First-principles data

| Crystal | System | Method | Remark | Result |
|---|---|---|---|---|
| H/Si(100)-(2×1) (1 ML, one H per dimer atom) | surface Si atom (bonded to 3 Si, and to Hf of the adsorbate; 0.2 Å above the adsorbate-free surface's top heavy atom) beside the adsorbed product of the step Si-H* + HfCp(NMe2)3 → Si-Hf(C5H5)(NMe2)2* + HNMe2, adsorption density 0.85 nm⁻² | r2SCAN ΔSCF on r2SCAN+rVV10 geometries | its lab check passed, but had no case like this; the product may have lower forms | binding energy Eb of the silicon 2p3/2 level with respect to the vacuum level of the surface without adsorbates (calibrated to one measured line) 103.52 eV; EB(Si 2p3/2) − EB(substrate Si 2p3/2) -0.33 eV; initial-state part of BE(Si 2p3/2) − BE(substrate Si 2p3/2) -0.37 eV; final-state (screening) contribution to the Si 2p3/2 binding energy shift from the substrate line 0.04 eV |
| amorphous SiO₂ after drying, with 1.4 free OH/nm² and exposed, strained Si centers | surface Si atom (bonded to 4 O, and to O of the adsorbate; 1.5 Å below the adsorbate-free surface's top heavy atom) beside intact adsorbed BuPO3H2, adsorption density 0.69 nm⁻² | PBEsol ΔSCF on r2SCAN+rVV10 geometries | its lab check passed, but had no case like this; one small patch, and a learned potential made the glass; the surface is metastable, as it has a lower form; at best metastable, as a reacted form is lower | binding energy Eb of the silicon 2p3/2 level with respect to the vacuum level of the surface without adsorbates (calibrated to one measured line) 109.34 eV; EB(Si 2p3/2) − EB(substrate Si 2p3/2) 0.76 eV |